Calculated properties

crystal, case, theory, remark, surface stress f along the 5.34 Å cell axis (f > 0 for tension) [N/m], diagonal component of the surface stress tensor perpendicular to the 5.34 Å lattice vector (tension taken as positive) [N/m], absolute value of the shear surface stress τ_xy with x parallel to the 5.34 Å lattice vector [N/m]
a free-standing (110) film of 12 cation layers cut from anatase (I41/amd) TiO2, bare, r²SCAN+rVV10, not checked against measurements, -1.30, 0.70, 0.98